Computed values

Crystal & Space group & Case & Method & Static permittivity \\
\hline
Sr2SeH2 & I4/mmm & +2.25% shear strain between [110] and [001] & PBEsol & 12.7 \\